Simulation summary

When randomly placed W atoms on Zr sites in ZrN (space group Fm-3m) (12.0 per 100 lattice sites, or 24% of the Zr sites) is calculated with DFT (PBEsol), the typical d$_{NN}$(W–W) is 2.86 Å, the typical interatomic distance from tungsten to the closest zirconium atom is 2.96 Å, the typical interatomic distance from tungsten to the closest nitrogen atom is 2.14 Å, the typical d$_{NN}$(Zr–Zr) is 3.12 Å, the typical interatomic distance from zirconium to the closest nitrogen atom is 2.21 Å and the typical d$_{NN}$(N–N) is 3.05 Å.